InGaZnO4 (R3m) with V on 11.1% of the Ga sites (1.4×10²¹ cm⁻³), crystal with Ga and Zn in separate layers, periodic array of neutral dopants, at the undoped r2SCAN lattice, site symmetry m, no spin-orbit coupling | LAK on r2SCAN geometries (remark: not checked against measurements; another form is close in energy, and other methods may prefer it) | lowest min.-spin V d-level centroid in the CB, E − E_VBM: 4.60 eV | lowest minority-spin conduction-band V d level, bottom relative to E_VBM: 4.41 eV | top of the lowest V d level for minority spin inside the conduction band, VBM-referenced: 4.66 eV | percent occupancy of the lowest minority-spin V d resonant level in the conduction band: 0.0 % | share on V of the lowest minority-spin V d level in the conduction band: 70 %